Computed values

- monoclinic boron sulfide [Cc], (010) face: r2SCAN ionization potential 6.10 eV
- monoclinic Mn9Pd10Ge8 (manganese palladium germanide) [Cm]: r2SCAN bulk modulus 127 GPa
- tetragonal Rb4SeS [P4/mmm], (101) face: r²SCAN+rVV10 semilocal ionisation energy 3.10 eV, semilocal electron affinity 0.94 eV
- orthorhombic Ga2CdSiN4 [Pmn21]: HSEsol formation energy -0.67 eV/atom